When gaseous WO2Me⁺ (singlet, cation of: methyldioxotungsten) is calculated with ωB97X-D3(BJ), the zero-point energy is 1.152 eV, the lowest harmonic wavenumber is 137 cm-1 and the highest harmonic wavenumber is 3171 cm-1. When the gas-phase dissociation EtCOMe → CH3C(O)CH2 + CH3 (parent molecule: 2-butanone) is calculated with ωB97M-V//ωB97X-D3(BJ) (remark: not checked against measurements), the bond dissociation energy at 0 K is 3.58 eV.